Computed values

Ni at the Σ3 (110) twist grain boundary in bcc Mo (substituting on the most open Mo site, one solute atom per 0.84 nm²) was studied in r2SCAN (remark: this method missed its lab check), where its segregation energy from a substitutional site in bulk Mo (negative if bound) equals -0.14 eV.